Simulation summary

* Ge$_{4}$Si$_{11}$C (Cm), neutral H interstitial defect, 32-atom cell: DFT-LDA density of electronic states g(E) within roughly 0.4 eV on either side of the Fermi level 0.091 states/eV per atom
* Sc-Hf-Ir compound Sc$_{2}$HfIr$_{2}$ (P$\bar{3}$m1): DFT-LDA density of electronic states g(E) within roughly 0.4 eV on either side of the Fermi level 0.617 states/eV per atom
* TiPd7Cu4 (P-3m1), (10-10) surface, 3.7 Å film: GGA-PBEsol WF 4.85 eV
* GaAl$_{3}$N$_{2}$P$_{2}$(010) surface (Cm), 8.6 Å film: r²SCAN ionization potential 5.19 eV